Computed values

compound & case & theory & remark & result \\
\hline
bare monoclinic ZrO2(-111) & C atom (in C12H29N3Ta; bonded to 3 H and C; C-C 1.52 Å; one of 6 alike) of reacted Ta(NtBu)(NEt2)3 (split into C12H29N3Ta (on O and Zr) and C4H10N (on Zr)), coverage 0.56 per nm² & r2SCAN ΔSCF on r2SCAN+rVV10 geometries & not checked against measurements; other products may be lower & core-level C 1s binding-energy shift (relative to C bonded to 3 H and C in gaseous Ta(NtBu)(NEt2)3, a mean over 9 such atoms) 0.47 eV; initial-state part of the C 1s shift (relative to C bonded to 3 H and C in gaseous Ta(NtBu)(NEt2)3, a mean over 9 such atoms) 1.29 eV; final-state (screening) part of the C 1s shift (relative to C bonded to 3 H and C in gaseous Ta(NtBu)(NEt2)3, a mean over 9 such atoms) -0.82 eV \\
hydroxylated cubic bixbyite In$_{2}$O$_{3}$(111) (3.4 bridging OH/nm²) & C atom (in C4H12NSi; bonded to 3 H and C; one of 2 alike) of the adsorbed product of the step O-H* + SiH2(NEt2)2 → O-SiH2(NEt2)* + HNEt2, adsorbed at an areal density of 0.56/nm² & PBEsol ΔSCF on r2SCAN+rVV10 geometries & not checked against measurements; the product may have lower forms & ΔBE(C 1s) relative to the C bonded to 3 H and C in gaseous bis(diethylamino)silane -1.15 eV \\
α-cristobalite SiO$_{2}$(101) with 4.9 Q³ silanols/nm² & C atom (in C3H9O4Si; bonded to 3 H and C) of the adsorbed product of the step O-SiHMe(OEt)* + O3 → O-SiMe(OEt)(OOOH)* (earlier: SiHMe(OEt)2 binds at O-H and loses OEt as EtOH), adsorbed at an areal density of 0.61/nm² & PBEsol ΔSCF on r2SCAN+rVV10 geometries & not checked against measurements; the product may have lower forms & core-level C 1s binding-energy shift (relative to C bonded to 3 H and C in gaseous SiHMe(OEt)2) -0.15 eV \\
amorphous Si$_{3}$N$_{4}$ slab with 4.3 F/nm² and 4.3 NH/nm² on its surface & C atom (bonded to 3 H and Ga; one of 3 alike) of intact adsorbed GaMe3, adsorbed at an areal density of 0.86/nm² & PBEsol ΔSCF on r2SCAN+rVV10 geometries & not checked against measurements; one small patch, and a learned potential made the glass; the surface is metastable, as it has a lower form & C 1s core-electron binding energy shift (ΔCEBE) from C attached to 3 H and one Ga in gaseous Me3Ga -1.67 eV \\
wurtzite ZnO(10$\bar{1}$0) bearing 11.9 F per nm² after fluorination & C atom (bonded to 3 H and N; one of 2 alike) of intact adsorbed SiMe3(NMe2), adsorbed at an areal density of 0.75/nm² & PBEsol ΔSCF on r2SCAN+rVV10 geometries & not checked against measurements; the surface is metastable, as it has a lower form; a bond of the surface opens & binding-energy offset of the C 1s XPS peak from that of C bonded to 3 H and one N in gas-phase N-(trimethylsilyl)dimethylamine 0.92 eV \\
clean Co(0001) surface & C atom (in CO; bonded to O, and to 3 Co of the surface) of reacted COS (split into CO (on Co) and S (on Co)), adsorbed at an areal density of 1.19/nm² & r2SCAN ΔSCF on r2SCAN+rVV10 geometries & not checked against measurements; other products may be lower & C 1s BE shift (adsorbate-free surface WF added, ref. C bound to O and S in COS gas) -5.16 eV; initial-state part of the C 1s shift (relative to C bonded to O and S in gaseous COS, after adding the adsorbate-free surface's work function) -1.02 eV; final-state (screening) part of the C 1s shift (relative to C bonded to O and S in gaseous COS, after adding the adsorbate-free surface's work function) -4.14 eV \\
hydroxylated monoclinic HfO2(-111), with 2.3 terminal OH and 2.3 bridging OH per nm² & C atom (bonded to O and Cr, and to O of the surface) of intact adsorbed Cr(CO)6, coverage 0.76 per nm² & PBEsol ΔSCF on r2SCAN+rVV10 geometries & not checked against measurements; a bond of the surface opens; less sure, as electrons probably drifted into a level that the hole pulls down & C 1s CLS vs. gaseous Cr(CO)$_{6}$ (C site bonded to O and Cr) -1.19 eV \\
O-precovered Ru(0001) (0.25 ML, hcp sites, 2×2) & C atom (bonded to 3 H and N) of intact adsorbed MeNH2, adsorbed at an areal density of 0.99/nm² & PBEsol ΔSCF on r2SCAN+rVV10 geometries & not checked against measurements & core-level C 1s binding-energy shift (relative to C bonded to 3 H and N in gaseous MeNH2, after adding the adsorbate-free surface's work function) -0.75 eV \\
bare amorphous Al2O3 & C atom (bonded to 2 H, C and Zn) of intact adsorbed ZnEt2, coverage 0.90 per nm² & HSE06 ΔSCF on r2SCAN+rVV10 geometries & not checked against measurements; one small patch, and a learned potential made the glass; at best metastable, as a reacted form is lower; a bond of the surface opens & carbon 1s core-level binding energy shift relative to C with 2 H, C and Zn neighbours in gaseous diethylzinc -0.53 eV \\
gaseous butylamine (BuNH2) & C atom (bonded to 2 H, N and C), isolated-molecule calculation & CCSD(T) with a fixed core hole on r2SCAN+rVV10 geometries & - & XPS chemical shift of C 1s vs. C bonded to 4 H in CH$_{4}$(g) 0.41 eV \\
4H-SiC(11$\bar{2}$0)/SiO$_{2}$ interface structure & C atom (bonded to 3 Si at 1.78 to 1.81 Å; 2.0 Å from the defect's centre; 5.4 Å into the 4H-SiC from the interface) at a Si vacancy (charge -2; spin moment 2 μB; 3.8 Å into the 4H-SiC from the interface) in a stack & HSE06 ΔSCF & atoms' shifts narrowly missed their lab check; one small model of the interface; the mean of any spin-split line & C 1s binding energy shift with respect to the average in the interior of defect-free 4H-SiC -2.59 eV \\
Si(100)-(2×1), with one OH and one H on each dimer, and every OH on the same side of the row & C atom (in C6H16HfN2; bonded to 3 H and N; one of 2 alike) of the adsorbed product of the step O-H* + O-Hf(NEtMe)3* → (O)2Hf(NEtMe)2* + HNEtMe (earlier: Hf(NEtMe)4 binds at O-H and loses NEtMe as HNEtMe), coverage 0.85 per nm² & r2SCAN ΔSCF on r2SCAN+rVV10 geometries & not checked against measurements; the surface is metastable, as it has a lower form; the product may have lower forms & core-level C 1s binding-energy shift relative to C bonded to 3 H and N in gaseous Hf(NEtMe)4, a mean over 4 such atoms -0.47 eV; initial-state part of the C 1s shift relative to C bonded to 3 H and N in gaseous Hf(NEtMe)4, a mean over 4 such atoms 0.28 eV; C 1s CLS final-state contribution (ref. C bonded to 3 H and N, gaseous Hf(NEtMe)4, mean over 4 such atoms) -0.75 eV \\
clean (101) face of TiO$_{2}$ in the anatase structure & C atom (bonded to 2 H, C and S) of intact adsorbed EtSH, adsorbed at an areal density of 0.86/nm² & r2SCAN ΔSCF on r2SCAN+rVV10 geometries & not checked against measurements & core-level C 1s binding-energy shift relative to C bonded to 2 H, C and S in gaseous EtSH -0.50 eV; initial-state part of the C 1s shift (relative to C bonded to 2 H, C and S in gaseous EtSH) 0.81 eV; final-state (screening) part of the C 1s shift (relative to C bonded to 2 H, C and S in gaseous EtSH) -1.31 eV \\
bare (001) surface of C54-TiSi$_{2}$ & C atom (bonded to 3 H and C; one of 8 alike) of intact adsorbed Ta(NtBu)(NEt2)3, adsorbed at an areal density of 0.64/nm² & PBEsol ΔSCF on r2SCAN+rVV10 geometries & not checked against measurements; the thin slab distorts; the surface is metastable, as it has a lower form; partly dissociated, with a bond stretched by over 18%; at best metastable, as a reacted form is lower; a bond of the surface opens; the hole is probably overscreened in this small cell; a charge-transfer final state, so the main line may lie higher & core-level C 1s binding-energy shift (relative to C bonded to 3 H and C in gaseous Ta(NtBu)(NEt2)3, a mean over 8 such atoms, after adding the adsorbate-free surface's work function) -0.56 eV \\
clean 4H-SiC(11$\bar{2}$0) surface & C atom (bonded to H and 2 C, and to Si of the surface) of intact adsorbed acetylacetone (enol), adsorbed at an areal density of 0.93/nm² & PBEsol ΔSCF on r2SCAN+rVV10 geometries & not checked against measurements; at best metastable, as a reacted form is lower & ΔBE(C 1s) vs. C bonded to H and 2 C in Hacac(g) -1.03 eV \\
bare Mo(110) & C atom (in C4H12N2Ti; bonded to 3 H and N; C-N 1.46 Å; one of 3 alike) of the adsorbed product of the step Ti(NMe2)3* → Ti(NMe2)2* + NMe2* (earlier: Ti(NMe2)4 dissociates at its bond to NMe2), coverage 0.89 per nm² & r2SCAN ΔSCF on r2SCAN+rVV10 geometries & not checked against measurements; the product may have lower forms & core-level C 1s binding-energy shift (relative to C bonded to 3 H and N in gaseous Ti(NMe2)4, a mean over 8 such atoms, after adding the adsorbate-free surface's work function) -0.64 eV; initial-state part of the C 1s shift (relative to C bonded to 3 H and N in gaseous Ti(NMe2)4, a mean over 8 such atoms, after adding the adsorbate-free surface's work function) 1.79 eV; final-state (screening) part of the C 1s shift (relative to C bonded to 3 H and N in gaseous Ti(NMe2)4, a mean over 8 such atoms, after adding the adsorbate-free surface's work function) -2.43 eV \\